Calculated properties

(111)-oriented cubic ScOs surface [Pm-3m, No. 221] by DFT (r2SCAN) → surface energy 2.06 J/m²
(10-11)-oriented hexagonal PdB surface [P63/mmc, No. 194] by DFT (r2SCAN) → surface energy 1.42 J/m²
(112)-oriented D022 VPt3 surface by DFT (r2SCAN) → surface energy 1.90 J/m²
(10-13)-oriented hexagonal LaAgSn surface [P63mc, No. 186] by DFT (r2SCAN) → surface energy 1.04 J/m²
(110)-oriented B2 ZrZn surface by DFT (r2SCAN) → surface energy 1.86 J/m²
(110)-oriented B2 YIr surface [Pm-3m, No. 221] by DFT (r2SCAN) → surface energy 1.54 J/m²
MgAl2Ge2 [P-3m1], (0001) surface by DFT (r2SCAN) → surface energy 0.64 J/m²
(011)-oriented orthorhombic YPd2 surface [Imma, No. 74] by DFT (r2SCAN) → surface energy 1.16 J/m²
(001)-oriented orthorhombic ScMgAl surface [Cmmm, No. 65] by DFT (r2SCAN) → surface energy 1.26 J/m²
(111)-oriented orthorhombic WNiB surface [Cmcm, No. 63], spin polarization neglected by DFT (r2SCAN) → surface energy 2.60 J/m²
LuPd2Si2 [I4/mmm], (101) surface by DFT (r2SCAN) → surface energy 1.65 J/m²
(111)-oriented fluorite-type BaF2 surface by DFT (r2SCAN) → surface energy 0.35 J/m²; vs lab value: surface energy 0.28 J/m² (single crystal, (111) face, low temperature, cleavage)
(111)-oriented cubic Ti3Zn surface [Pm-3m, No. 221] by DFT (r2SCAN) → surface energy 2.02 J/m²
beta-Ni3Sb [Fm-3m], (110) surface, no spin by r2SCAN+rVV10 → surface energy 1.63 J/m²
(100)-oriented cubic W3Tc surface [Pm-3n, No. 223] by DFT (r2SCAN) → surface energy 3.37 J/m²
(211)-oriented L12 Zr3Al surface by DFT (r2SCAN) → surface energy 1.94 J/m²
(10-10)-oriented hexagonal YCu2 surface [P6/mmm, No. 191] by DFT (r2SCAN) → surface energy 1.39 J/m²
LuMgTl [P-62m], (10-10) surface by DFT (r2SCAN) → surface energy 1.18 J/m²
(110)-oriented cubic ScTiRh2 surface [Fm-3m, No. 225] by DFT (r2SCAN) → surface energy 1.54 J/m²
(100)-oriented tetragonal Cu3Al surface [I4/mmm, No. 139] by DFT (r2SCAN) → surface energy 1.76 J/m²
(103)-oriented tetragonal YRh2Ge2 surface [I4/mmm, No. 139] by DFT (r2SCAN) → surface energy 1.33 J/m²
(111)-oriented NaCl-type SnSe surface by DFT (PBE) → surface energy 0.22 J/m²
(110)-oriented tetragonal Nb2Si surface [I4/mcm, No. 140] by DFT (r2SCAN) → surface energy 2.78 J/m²
(0001)-oriented hexagonal LuAgSn surface [P63mc, No. 186] by DFT (r2SCAN) → surface energy 1.37 J/m²